Computed values

1. BiCaSbO4 in Cm, #8, 1/1 superlattice: DFT (PBEsol) median energy of the optical transitions 6.029 eV
2. rhombohedral KNbO3 in R3m: HSE06+BSE median energy of the optical transitions 7.064 eV